Calculated properties

Y<sub>8</sub>C<sub>3</sub>I<sub>9</sub> in C2/m, monoclinic was studied in r2SCAN+rVV10, where its heat of formation equals -1.3 eV atom⁻¹.
Within r2SCAN+D4, Si<sub>2</sub>CN<sub>2</sub>H<sub>2</sub> in Cmc2<sub>1</sub>, orthorhombic is found to have a heat of formation of -0.8 eV atom⁻¹.
ZnBe(CN<sub>2</sub>)<sub>2</sub> in C222, orthorhombic was studied in HSE06, where its computed E<sub>g</sub> equals 4.5 eV.
Within r2SCAN+rVV10, K<sub>3</sub>Au<sub>3</sub>As<sub>2</sub> in R-3m, rhombohedral is found to have a volumetric mass density of 6.66 g/cm³, a signed distance to the hull of all other phases (positive above) of -53 meV/atom and an E<sub>coh</sub> of 3.08 eV atom⁻¹.